DFT results

At the PBEsol+DMFT level, SrVCoP2 (strontium vanadium cobalt phosphide) (I-4m2) shows a largest lasting moment of a d shell in the paramagnet of 0.584 μB, a largest instantaneous moment of a d shell of 1.947 μB and a mass enhancement of the quasiparticles of 1.534. According to PBEsol+DMFT, CsNiS2 (cesium nickel sulfide) (Immm) has a largest lasting moment of a d shell in the paramagnet of 0.086 μB, a largest instantaneous moment of a d shell of 1.136 μB and a mass enhancement of the quasiparticles of 1.170. According to PBEsol+DMFT, TiSiC2 (R3m) has a largest lasting moment of a d shell in the paramagnet of 0.027 μB and a largest instantaneous moment of a d shell of 1.463 μB. According to PBEsol+DMFT, MnSn2 (manganese distannide) (I4/mcm) has a largest lasting moment of a d shell in the paramagnet of 2.180 μB and a largest instantaneous moment of a d shell of 2.757 μB. According to PBEsol+DMFT, MgCoPd2B (P4/mmm) has a largest lasting moment of a d shell in the paramagnet of 0.483 μB, a largest instantaneous moment of a d shell of 1.417 μB and a mass enhancement of the quasiparticles of 2.142. According to PBEsol+DMFT, the Mn-Co-Al-Sn compound Mn2Co4AlSn (R-3m) (using the Mn2Co4AlGe cell parameters) has a largest lasting moment of a d shell in the paramagnet of 3.272 μB and a largest instantaneous moment of a d shell of 3.479 μB. At the PBEsol+DMFT level, Y3Co7Ru2 (R-3m) shows a largest lasting moment of a d shell in the paramagnet of 0.677 μB, a largest instantaneous moment of a d shell of 1.558 μB and a mass enhancement of the quasiparticles of 1.796. At the PBEsol+DMFT level, the Mn-Ni compound MnNi7 (Im-3m) (using the MnFe7 cell parameters) shows a largest lasting moment of a d shell in the paramagnet of 3.573 μB and a largest instantaneous moment of a d shell of 3.718 μB.